Calculated properties

a mean-field microkinetic model on RPBE//rev-vdW-DF2 (worse than guessing on published processes) run on Ir(C2H4)2Cp/N2H4 thermal ALD process for Ir on Ir(211), doses: 10 Pa for 2 s then 100 Pa for 10 s, with 5 s purges (remark: this model missed its lab check; every site acts as a step edge in the model; the precursor already loosens a ligand as it lands; the model has no sink for the precursor's carbon, so any that stays limits growth; near this end, a gap in growth may be false, as a full layer can jam in the model) finished: lower limit of the ALD temperature window (scanned from 50 to 400 °C) = 225 °C
DD-r2SCAN + one-dimensional multiphonon theory with HSE06 coupling run on InGaZnO4 [P2/m], Al on the Ga site paired with a native O interstitial, cation-ordered cell, M = 1 μB at charge +1, M = 0 μB at charge 0 (remark: other routes probably dominate; such values missed their lab check badly, and real capture can be far faster) finished: electron trapping cross-section at room temperature, direct multiphonon mechanism, trap charge +1 before capture = 1.2e-23 cm²
ωB97X-D3(BJ) run on the transition state of the gas-phase protolysis AlF3 + PH3 → Al(PH2)F2 + HF, singlet path finished: magnitude of the imaginary vibrational frequency = 575 cm⁻¹, total Hirshfeld charge of the reactant 1 fragment = -0.16 e
transition-state theory on RPBE//r2SCAN+rVV10 run on Si0.5Ge0.5(100)-(2×1):H (one H per dimer atom), etch step (*Si)Ge(OH)3 + H2O(g) → *SiH + Ge(OH)4(g) (H2O breaking the last Ge-Si back bond; once the site has reacted with 2 H2O), at the germanium atom originally bound to oxygen at 1.78, 1.79 and 1.80 Å and to silicon at 2.39 Å, with the 2.39 Å bond being cleaved, 1.22 nm² slab model (remark: r2SCAN+rVV10 missed its lab check on barriers; a lower path may exist; one random arrangement of the alloy) finished: log₁₀ of the barrier-crossing rate (s⁻¹ per free site) from the gas phase at 25 °C and 1 Torr = -25.9, log₁₀ of the barrier-crossing rate (s⁻¹ per free site) from the gas phase at 250 °C and 1 Torr = -14.0, log₁₀ of the barrier-crossing rate (s⁻¹ per free site) from the gas phase at 600 °C and 1 Torr = -7.6
PW6B95-D3(BJ)//ωB97X-D3(BJ) run on exchange reaction Ti(CH3)I3(g) + Al(CH3)3(g) → Ti(CH3)2I2(g) + Al(CH3)2I(g) (remark: not checked against measurements) finished: 298 K reaction enthalpy = 10.6 kJ mol⁻¹
RPBE//r2SCAN+rVV10 run on otherwise H-covered Si(001)-2×1, reaction SiH2I2(g) → SiH2I* + I* (dissociative adsorption) at neighbouring atoms of two dimers in one row (bare Si and bare Si), 2.36 nm² cell (remark: not checked against measurements) finished: adsorption energy before reaction, E(adsorbed) − E(separated) = 0.14 eV, product energy referenced to the separated reactants = -1.88 eV
optB88-vdW//rev-vdW-DF2 run on CHCHCHCHC adsorbed on Al/Cu-terminated η2-CuAl (001) (b < c < a axis convention) (remark: the same calculation in rev-vdW-DF2 missed its lab check) finished: ΔE_f [CH4(g)/H2(g) reference] = 5.93 eV
r2SCAN run on β-Ga2O3 [C2/m], N on the O site paired with Zn on the Ga site, defect charge +3, Ga site with CN = 4 and O site with CN = 3, C1 (pseudo-Cs) symmetry finished: average distance between the defect N atom and 2 neighboring O atoms = 1.379 Å, net μ_spin = 1 μB
HSE06 on r2SCAN geometries run on amorphous In-Ga-Zn-O (In:Ga:Zn = 1:1:4), O atom (bonded to 4 Zn; 2.79 Å from the defect) at an O vacancy with one H 2.1 Å away (charge -1; as H on metal; the missing O was bonded to 1 Ga and 2 Zn; the metals nearest to the vacant site are Ga at 1.5 Å, Zn at 1.6 Å, Zn at 1.9 Å, Ga at 3.3 Å and Zn at 3.4 Å) (remark: such values missed their lab check; a learned potential made the glass; it may ionize in a larger cell; metals trap two of the electrons, and in HSE06 such forms are almost never as stable as charge +1) finished: C_Q(¹⁷O) = 2.64 MHz
r2SCAN with HSE06 band edges run on Al8SbAs7 [F-43m], Ag interstitial, chemically ordered alloy, elemental reservoirs (Δμ_i = 0 for all species) (remark: a lower state may be missing; not checked against measurements) finished: defect formation energy at mid-gap = 1.69 eV, thermodynamically stable charge state at E_F = E_VBM + E_g/2 = 1 e
rev-vdW-DF2 run on reaction Hf(N(CH3)2)3(Cp)* → Hf(N(CH3)2)2(Cp)* + N(CH3)2* on Si-terminated HfSi(210) (axes b < c < a) (remark: this method puts whole depositions too far uphill) finished: energy change of the surface reaction, each species adsorbed on its own = -1.54 eV
RPBE on rescaled r2SCAN geometries run on Ni2Al3 [P-3m1], isolated [2-1-10] wire in vacuum, 0.46 nm in diameter,, 5-atom Al3Ni2 repeat unit (remark: this method missed its lab check on elements' work functions) finished: Φ = 3.94 eV
PBEsol on HSE06 geometries run on HfO2 [Pca21], La on the Hf site paired with a H interstitial, charge +1, spin 1/2, about C1 symmetry, nucleus: O with 3 Hf at 2.03 to 2.15 Å, 4.54 Å from the atom with the most spin (remark: a lower, rearranged state exists; the electron may be partly the host's own) finished: isotropic part of the ¹⁷O hyperfine tensor = -2.48 MHz, ¹⁷O anisotropic hfi parameter (A∥ − a)/2 = -6.68 MHz, e²qQ/h for ¹⁷O = 1.05 MHz, integrated spin magnetization in the atom's Voronoi volume = 0.042 electrons
DD-r2SCAN + one-dimensional multiphonon theory with HSE06 coupling run on Si2N2O [Cmc21], Ge on the Si site, N↑ − N↓ equivalent to 0 μB at q = 0 and 1 μB at q = -1 (remark: one charge is never the lowest (negative U); from an extrapolated curve; such values missed their lab check badly, and real capture can be far faster) finished: electron trapping cross-section at room temperature, direct multiphonon mechanism, trap charge 0 before capture = 1.8e-16 cm²
r2SCAN run on O vacancy with added NH near the interface of amorphous La2O3 on amorphous SiO2, depth in a-La2O3 = 0.5 Å, relative to interface 1 (remark: one site in one model; a metastable level in HSE06; the glass itself may hold the carrier; the same calculation in HSE06 missed its lab check) finished: +1/0 CTL referenced to the VBM of amorphous La2O3 = 0.41 eV
r2SCAN run on O vacancy near the amorphous ZrO2/amorphous Al2O3 interface, depth in a-ZrO2 = 1.8 Å, relative to interface 1 (remark: one site in one model; the glass itself may hold the carrier; a lower structure may be missing; the same calculation in HSE06 missed its lab check) finished: +2/+1 CTL referenced to the VBM of amorphous ZrO2 = 3.66 eV
HSE06 on r2SCAN geometries run on amorphous In-Ga-Zn-O (In:Ga:Zn = 1:1:2), O atom (bonded to 1 In, 1 Ga and 2 Zn; 2.39 Å from the defect) at an O vacancy with one H 3.1 Å away (charge -1; as H on metal; the missing O was bonded to 1 In, 1 Ga and 2 Zn; the metals nearest to the vacant site are In at 1.7 Å, In at 2.1 Å, Zn at 2.2 Å, Ga at 2.7 Å and Zn at 3.2 Å) (remark: such values missed their lab check; a learned potential made the glass; metals trap two of the electrons, and in HSE06 such forms are almost never as stable as charge +1; includes a lasting rearrangement of the glass) finished: C_Q(¹⁷O) = 3.33 MHz
r2SCAN+rVV10 run on polar orthorhombic (Pca21) ZrO2 with Mg on 6.25% of the cation sites and W on 6.25% of the cation sites, stress-free, one quasi-random Zr28Mg2W2O64 cell, single domain, axis 1 the long one and 3 along the polarization as counted from fluorite (remark: not checked against measurements) finished: piezoelectric charge coefficient (d33) = -2.8 pm/V, piezoelectric charge coefficient (d31) = -5.2 pm/V, piezoelectric charge coefficient (d32) = -2.7 pm/V, piezoelectric charge coefficient (d15) = -4.2 pm/V, piezoelectric charge coefficient (d24) = 9.0 pm/V, substrate-clamped piezoelectric response d33,f along c = -5.00 pm/V
r2SCAN+rVV10 run on tetragonal P4mm PbTiO3(001) ferroelectric capacitor with Cu(001) electrodes under short-circuit boundary conditions, 16 cation planes, lower termination TiO2, upper termination PbO, face-centered cubic Cu epitaxially strained to the film, no intermixing, single domain, P away from the lower interface, planes counted from the lower interface, from which P points away (remark: not checked against measurements; the electrode is strained by up to 8.7%) finished: DOS(E_F) of cation plane 7 = 6.1e-06 per eV per cation, DOS(E_F) of cation plane 8 = 1.9e-07 per eV per cation, DOS(E_F) of cation plane 9 = 3.5e-06 per eV per cation, DOS(E_F) of cation plane 10 = 2.1e-06 per eV per cation, DOS(E_F) of cation plane 11 = 7.5e-05 per eV per cation, DOS(E_F) of cation plane 12 = 0.00010 per eV per cation
r2SCAN run on NbB2 [P6/mmm], H_i migration, at the highest-energy saddle point for 3D diffusion, H coordinated by 2 B (remark: the real crystal is probably full of vacancies, unlike this ideal one; rough, from a coarse k-mesh) finished: relaxation volume ΔV_rel = 4.1 Å³
harmonic transition-state theory on r2SCAN+rVV10//rev-vdW-DF2 run on reaction MoH2(EtCp)2* → MoH2(EtCp)* + (EtCp)* on Mo(110) precovered with 9.1 H per nm², lateral cell area: 1.75 nm² (remark: the same calculation in rev-vdW-DF2 missed its lab check on clean surfaces' barriers; an adsorbate's ring lies on the surface, and has nearly left its metal; only an estimate, as no saddle converged; may be too fast, as any rise to the separated fragments isn't counted) finished: lg(k_fwd/s⁻¹) at 200 °C = 6.4, lg(k_fwd/s⁻¹) at 300 °C = 7.5, lg(k_fwd/s⁻¹) at 400 °C = 8.3
r2SCAN run on monoclinic ZrO2 [P21/c], Si on the Zr site paired with Si on the Zr site, energetically preferred configuration in each charge state (remark: not checked against measurements) finished: (+/0) defect level above the top of the valence band = 0.31 eV, dε(+1/0)/dP, referenced to the VBM = 5 meV/GPa, pressure derivative of the (+1/0) level depth below the conduction-band minimum = -4 meV/GPa
r2SCAN run on diffusion of the pair of substitutional S and a vacancy on Al sites along the (211) twin boundary in θ-CuAl2 (remark: not checked against measurements) finished: defect segregation energy with respect to bulk CuAl2 (negative = bound) = -0.58 eV
r2SCAN+rVV10 run on dried amorphous SiO2, with strained, exposed Si and 1.4 free OH per nm², C atom (bonded to 3 H and C; one of 6 alike) of intact adsorbed SiH2(NHtBu)2, coverage 0.69 per nm² (remark: one small patch, and a learned potential made the glass; the surface is metastable, as it has a lower form) finished: carbon–hydrogen bond length = 1.09 Å, bonded C–C distance = 1.52 Å, z coordinate relative to the highest non-hydrogen atom of the slab without adsorbate = 0.8 Å